First-principles data

Q: What does rev-vdW-DF2 give for atomic H adsorbed on Al-terminated θ-CuAl2(001) precovered with 2.2 Me-amd per nm² (1.83 nm² cell, Me-amd: N,N'-dimethylacetamidinate) (remark: this method missed its lab check on clean surfaces; the layer has a lower arrangement that the search missed; the clean surface's cell may differ in width)?
A: The change in adsorbate binding energy from the clean surface (positive = weakened, negative = strengthened) is -0.18 eV.

Task: estimate the rev-vdW-DF2 result for CH3/Ru(10-15) with 1.8 preadsorbed C6H5C2H5 per nm² (1.69 nm² cell, PhEt: ethylbenzene) (remark: this method missed its lab check on clean surfaces; the clean surface's cell may differ in width).
Answer: change in adsorbate binding energy from the clean surface (positive = weakened, negative = strengthened) 0.18 eV

Q: What does RPBE//rev-vdW-DF2 give for NH2* on Mo(321) at an acac precoverage of 1.8 nm⁻² (1.67 nm² cell, acac: acetylacetonate) (remark: the same calculation in rev-vdW-DF2 missed its lab check on clean surfaces; the layer has a lower arrangement that the search missed; the clean surface's cell may differ in width)?
A: The change in adsorbate binding energy from the clean surface (positive = weakened, negative = strengthened) is 0.19 eV.

Q: What does optB88-vdW//rev-vdW-DF2 give for AlH(CH3)2 adsorbed on Al/Sc-terminated Al3Sc(111) precovered with 2.5 acac per nm² (2.03 nm² cell, acac: acetylacetonate) (remark: the same calculation in rev-vdW-DF2 missed its lab check on clean surfaces; an adsorbed state may be short-lived; the clean surface's cell may differ in width)?
A: The change in adsorbate binding energy from the clean surface (positive = weakened, negative = strengthened) is 0.15 eV.

Task: estimate the RPBE//rev-vdW-DF2 result for Al(CH3)2Cl adsorbed on Al/Co-terminated CoAl(110) precovered with 3.3 PF3 per nm² (0.91 nm² cell) (remark: the same calculation in rev-vdW-DF2 missed its lab check on clean surfaces; an adsorbate has partly split; an adsorbed state may be short-lived; it may split as it lands).
Answer: change in adsorbate binding energy from the clean surface (positive = weakened, negative = strengthened) 1.02 eV

Task: estimate the RPBE//rev-vdW-DF2 result for Rh(CH2CHCH2)3 adsorbed on Rh(111) with an O precoverage of 5.1 nm⁻² (supercell area of 1.57 nm²) (remark: the same calculation in rev-vdW-DF2 missed its lab check on clean surfaces; an adsorbed state may be short-lived; it may split as it lands; it binds differently on the clean surface).
Answer: change in adsorbate binding energy from the clean surface (positive = weakened, negative = strengthened) -0.19 eV

Task: estimate the optB88-vdW//rev-vdW-DF2 result for SiCl4 adsorbed on Ni/Si-terminated NiSi(111) precovered with 1.9 Me-amd per nm² (1.54 nm² cell, Me-amd: N,N'-dimethylacetamidinate) (remark: the same calculation in rev-vdW-DF2 missed its lab check on clean surfaces; the search may have missed a lower arrangement of the layer; the clean surface's cell may differ in width).
Answer: change in adsorbate binding energy from the clean surface (positive = weakened, negative = strengthened) -0.20 eV

Q: What does optB88-vdW//rev-vdW-DF2 give for HCOOH adsorbed at Ir(111) with 2.5 nm⁻² of pre-adsorbed Me-amd (1.61 nm² cell, Me-amd: N,N'-dimethylacetamidinate) (remark: the same calculation in rev-vdW-DF2 missed its lab check on clean surfaces; the clean surface's cell may differ in width; it binds differently on the clean surface)?
A: The change in adsorbate binding energy from the clean surface (positive = weakened, negative = strengthened) is -0.21 eV.

Task: estimate the r²SCAN+rVV10//rev-vdW-DF2 result for NbF5 adsorbed on Si-terminated NbSi2(10-12) precovered with 16.9 Nb per nm² (supercell area of 1.53 nm²) (remark: the same calculation in rev-vdW-DF2 missed its lab check on clean surfaces; the surface itself rearranges; an adsorbed state may be short-lived; it may split as it lands; a ligand has nearly left the adsorbed molecule; the layer has a lower arrangement that the search missed; the layer is metastable).
Answer: change in adsorbate binding energy from the clean surface (positive = weakened, negative = strengthened) -4.83 eV

Task: estimate the rev-vdW-DF2 result for WF6 adsorbed on Si-terminated tetragonal WSi2(112) precovered with 4.8 I per nm² (1.24 nm² cell) (remark: this method missed its lab check on clean surfaces; it binds differently on the clean surface).
Answer: change in adsorbate binding energy from the clean surface (positive = weakened, negative = strengthened) 0.75 eV

Q: What does r²SCAN+rVV10//rev-vdW-DF2 give for Ti(N(CH3)2)2Cl2 adsorbed on Si-terminated C54-TiSi2(111) precovered with 8.8 Si per nm² (supercell area of 1.36 nm²) (remark: the same calculation in rev-vdW-DF2 missed its lab check on clean surfaces; it binds differently on the clean surface)?
A: The change in adsorbate binding energy from the clean surface (positive = weakened, negative = strengthened) is 0.84 eV.

Q: What does rev-vdW-DF2 give for Ru(acac) adsorbed on Al-terminated RuAl(100) precovered with 7.4 Al per nm² (1.61 nm² cell, acac: acetylacetonate) (remark: this method missed its lab check on clean surfaces; the surface itself rearranges; the clean surface's cell may differ in width)?
A: The change in adsorbate binding energy from the clean surface (positive = weakened, negative = strengthened) is -0.89 eV.